Calculated properties

hexagonal Gd2O2S (P-3m1)
functional: DFT-r2SCAN
remark: without LO-TO splitting
highest phonon wavenumber at q = 0 (without LO–TO splitting): 444 cm-1

hexagonal K<sub>3</sub>Sb
functional: r²SCAN+rVV10
remark: has imaginary modes; without LO-TO splitting
highest phonon wavenumber at q = 0 (without LO–TO splitting): 138 cm-1

hexagonal Al<sub>6</sub>Ga<sub>2</sub>Mn (#189)
functional: DFT-r2SCAN
remark: has imaginary modes; without LO-TO splitting
highest phonon wavenumber at q = 0 (without LO–TO splitting): 306 cm-1

orthorhombic CrGeON (#26)
functional: DFT-r2SCAN
remark: has imaginary modes; without LO-TO splitting
highest phonon wavenumber at q = 0 (without LO–TO splitting): 779 cm-1

trigonal Ca<sub>10</sub>P<sub>6</sub>O<sub>24</sub>S (#147)
functional: DFT-r2SCAN
remark: without LO-TO splitting
highest phonon wavenumber at q = 0 (without LO–TO splitting): 1132 cm-1

cubic Pt<sub>7</sub>Mn (#225)
functional: DFT-r2SCAN
remark: without LO-TO splitting
highest phonon wavenumber at q = 0 (without LO–TO splitting): 203 cm-1

olivine-type ZnNa<sub>2</sub>Cl<sub>4</sub>
functional: DFT-r2SCAN
remark: without LO-TO splitting
highest phonon wavenumber at q = 0 (without LO–TO splitting): 307 cm-1

monoclinic LuO<sub>2</sub>H<sub>2</sub>Cl (#11)
functional: r²SCAN+rVV10
remark: without LO-TO splitting
highest phonon wavenumber at q = 0 (without LO–TO splitting): 3688 cm-1

hexagonal BaSb (#187)
functional: r²SCAN+rVV10
remark: without LO-TO splitting
highest phonon wavenumber at q = 0 (without LO–TO splitting): 123 cm-1

Na2Al2TeS3 (C2)
functional: r²SCAN+rVV10
remark: without LO-TO splitting
highest phonon wavenumber at q = 0 (without LO–TO splitting): 448 cm-1

cubic Ti<sub>3</sub>Cr<sub>2</sub>Ca<sub>3</sub>O<sub>12</sub> (#230)
functional: r²SCAN+U
remark: without LO-TO splitting
highest phonon wavenumber at q = 0 (without LO–TO splitting): 858 cm-1

monoclinic AuBaF<sub>6</sub> (#12)
functional: DFT-r2SCAN
remark: has imaginary modes; without LO-TO splitting
highest phonon wavenumber at q = 0 (without LO–TO splitting): 606 cm-1

dittmarite-type KNiPO<sub>4</sub>·H<sub>2</sub>O
functional: r²SCAN+U
remark: without LO-TO splitting
highest phonon wavenumber at q = 0 (without LO–TO splitting): 3545 cm-1

rhombohedral ordered Ga<sub>0.8</sub>Al<sub>0.2</sub>Sb (#160)
functional: r²SCAN+rVV10
remark: without LO-TO splitting
highest phonon wavenumber at q = 0 (without LO–TO splitting): 329 cm-1

orthorhombic LuGdO<sub>3</sub> (#62)
functional: DFT-r2SCAN
remark: without LO-TO splitting
highest phonon wavenumber at q = 0 (without LO–TO splitting): 645 cm-1

orthorhombic Li<sub>3</sub>SbS<sub>3</sub> (#33)
functional: DFT-r2SCAN
remark: without LO-TO splitting
highest phonon wavenumber at q = 0 (without LO–TO splitting): 407 cm-1